Simulation summary

DFT-PBE run on rock-salt LaAs (Fm-3m), -1.5% biaxial strain in the (110) plane finished: ρ = 6.091 g/cm^3, average nearest-neighbor distance = 3.051 Å, distance from lanthanum to the closest atom in its first coordination shell = 3.051 Å, longest La bond length in the first coordination shell = 3.091 Å, out-of-plane strain normal to (110) = 1.073 %
PET-OMat-S+D3(BJ) (machine-learned potential) run on ZnCd2Cl6 (C2/m) finished: bulk elastic modulus = 22 GPa
PET-OMat-S (machine-learned potential) run on SnSiGe2 (P3m1), +0.8% (0001) biaxial strain finished: ΔE vs. the undeformed cell = 1.166 meV atom⁻¹, ⟨σ∥⟩ (tension positive) = 0.919 GPa
DFT-PBE run on ZrTiSiGe (Pmm2) finished: lattice parameter a = 3.774 Å, b lattice parameter = 7.521 Å, unit cell dimension c = 4.879 Å, ρ = 5.751 g/cm^3, average nearest-neighbor distance = 2.650 Å
MACE-MPA-0 (machine-learned potential) run on Ni2GeSi2 (I4/mmm) (remark: doubtful: it relaxed to a cell whose proportions differ from the given one's by over 8%) finished: mean atomic volume = 14.3 A^3/atom
DFT-PBE run on MgScTe2I (I-4m2) finished: effective mass of electrons = 0.70 m_e
PET-MAD-S 1.6 (machine-learned potential) run on AlBaSiH (P3m1), -1.6% (0001) biaxial strain finished: lowest zone-center optical phonon frequency (negative if imaginary) = 140.5 cm⁻¹
GFN1-xTB (tight binding) run on NiCoSi4 (R-3m), -0.8% (11-20) biaxial strain finished: mean atomic volume = 14.1 A^3/atom